Computed values

gas-phase protolysis Si(CH3)3(N(CH3)2) + CH3C(O)OH → Si(CH3)3(OC(CH3)(O)) + HN(CH3)2 / CCSD(T)//ωB97X-D3(BJ) / reaction enthalpy at 298 K -49.2 kJ/mol
gas-phase reaction In(CH$_{3}$)$_{3}$ + H$_{2}$O$_{2}$ → In(CH$_{3}$)$_{2}$(OOH) + CH$_{4}$ / ωB97M-V//ωB97X-D3(BJ) / reaction enthalpy at 298 K -81.0 kJ/mol / Gibbs energy of reaction at 100 °C and 1 bar -72.4 kJ/mol / Gibbs energy of reaction at 200 °C and 1 bar -69.9 kJ/mol / Gibbs energy of reaction at 300 °C and 1 bar -67.3 kJ/mol / Gibbs energy of reaction at 400 °C and 1 bar -64.6 kJ/mol
the gas-phase protolysis Pt(MeCp)(CH3)2(NH2) + NH3 → Pt(MeCp)(CH3)(NH2)2 + CH4 / r2SCAN-D4//ωB97X-D3(BJ) (remark: the same calculation in ωB97M-V missed its lab check on transition metals' reaction enthalpies) / reaction enthalpy at 298 K 21.7 kJ/mol
gas-phase reaction WOCl$_{2}$I$_{2}$ + HI → WOClI$_{3}$ + HCl / ωB97M-V//ωB97X-D3(BJ) (remark: this method missed its lab check on transition metals' reaction enthalpies) / reaction enthalpy at 298 K 12.3 kJ/mol / Gibbs energy of reaction at 100 °C and 1 bar 11.4 kJ/mol / Gibbs energy of reaction at 200 °C and 1 bar 11.6 kJ/mol / Gibbs energy of reaction at 300 °C and 1 bar 11.8 kJ/mol / Gibbs energy of reaction at 400 °C and 1 bar 12.0 kJ/mol
MoOCl$_{4}$ + SiHCl → MoO(SiHCl$_{2}$)Cl$_{3}$ (insertion, gas phase) / r2SCAN-D4//ωB97X-D3(BJ) (remark: the same calculation in ωB97M-V missed its lab check on transition metals' reaction enthalpies) / reaction enthalpy at 298 K -250.5 kJ/mol
the gas-phase protolysis Co(Me-amd)2 + HI → Co(Me-amd)I + HMe-amd, HMe-amd: N,N'-dimethylacetamidine, Me-amd: N,N'-dimethylacetamidinate / PW6B95-D3(BJ)//ωB97X-D3(BJ) (remark: the same calculation in ωB97M-V missed its lab check on transition metals' reaction enthalpies) / reaction enthalpy at 298 K -56.3 kJ/mol
the gas-phase protolysis BBr(NH2)2 + NH3 → B(NH2)3 + HBr / PBE0-D3(BJ)//ωB97X-D3(BJ) / reaction enthalpy at 298 K 9.9 kJ/mol
bimolecular gas-phase abstraction step F + In(CH$_{3}$)$_{3}$ → In(CH$_{2}$)(CH$_{3}$)$_{2}$ + HF / PW6B95-D3(BJ)//ωB97X-D3(BJ) / reaction enthalpy at 298 K -140.7 kJ/mol
gas-phase reaction SiBr(NH$_{2}$)$_{3}$ + NH$_{3}$ → Si(NH$_{2}$)$_{4}$ + HBr / PW6B95-D3(BJ)//ωB97X-D3(BJ) / reaction enthalpy at 298 K 37.5 kJ/mol
gas-phase reaction between IrH(PF$_{3}$)$_{4}$ and CH$_{3}$ yielding Ir(PF$_{3}$)$_{4}$ and CH$_{4}$ by abstraction / ωB97M-V//ωB97X-D3(BJ) (remark: this method missed its lab check on transition metals' reaction enthalpies; strong spin-orbit coupling is left out) / reaction enthalpy at 298 K -87.1 kJ/mol / Gibbs energy of reaction at 100 °C and 1 bar -85.8 kJ/mol / Gibbs energy of reaction at 200 °C and 1 bar -85.0 kJ/mol / Gibbs energy of reaction at 300 °C and 1 bar -83.9 kJ/mol / Gibbs energy of reaction at 400 °C and 1 bar -82.7 kJ/mol
gas-phase oxidative addition Ru(tmm)(CO)2 + Cl2 → Ru(tmm)Cl2(CO)2, tmm: trimethylenemethane / PW6B95-D3(BJ)//ωB97X-D3(BJ) (remark: the same calculation in ωB97M-V missed its lab check on transition metals' reaction enthalpies; a species has a lower, rearranged form) / reaction enthalpy at 298 K -177.9 kJ/mol
gas-phase ligand exchange Ni(Me-amd)2 + BH3 → NiH(Me-amd) + BH2N(C(CH3)(NCH3))(CH3), Me-amd: N,N'-dimethylacetamidinate / PBE0-D3(BJ)//ωB97X-D3(BJ) (remark: not checked against measurements) / reaction enthalpy at 298 K -20.6 kJ/mol
the gas-phase ligand exchange TiHCl3 + BH3 → TiH2Cl2 + BH2Cl / ωB97M-V//ωB97X-D3(BJ) (remark: not checked against measurements) / reaction enthalpy at 298 K 89.1 kJ/mol / Gibbs energy of reaction at 100 °C and 1 bar 81.7 kJ/mol / Gibbs energy of reaction at 200 °C and 1 bar 79.5 kJ/mol / Gibbs energy of reaction at 300 °C and 1 bar 77.3 kJ/mol / Gibbs energy of reaction at 400 °C and 1 bar 75.0 kJ/mol
gas-phase insertion Co(tmeda)Cl2 + SiF2 → Co(SiClF2)(tmeda)Cl, tmeda: tetramethylethylenediamine / PW6B95-D3(BJ)//ωB97X-D3(BJ) (remark: the same calculation in ωB97M-V missed its lab check on transition metals' reaction enthalpies) / reaction enthalpy at 298 K -119.8 kJ/mol
RhH(CO)$_{4}$ + GeH$_{2}$ → Rh(GeH$_{3}$)(CO)$_{4}$ (insertion, gas phase) / PW6B95-D3(BJ)//ωB97X-D3(BJ) (remark: the same calculation in ωB97M-V missed its lab check on transition metals' reaction enthalpies) / reaction enthalpy at 298 K -207.6 kJ/mol
homogeneous gas-phase silylation step WOCl$_{4}$ + Si$_{2}$Cl$_{6}$ → WO(SiCl$_{3}$)Cl$_{3}$ + SiCl$_{4}$ / CCSD(T)//ωB97X-D3(BJ) (remark: not checked against measurements) / reaction enthalpy at 298 K -21.7 kJ/mol